DFT results

We ran N12 on tetragonal Ga₆CoLa [P4/mmm, no. 123] and found that its electronic DOS in a window of about ±0.4 eV centered on the Fermi energy is 0.426 states/eV per atom.

We ran hybrid DFT (HSE06) on monoclinic IrCoGeSi₃ [Cm, no. 8] and found that its electronic DOS in a window of about ±0.4 eV centered on the Fermi energy is 0.253 states/eV per atom.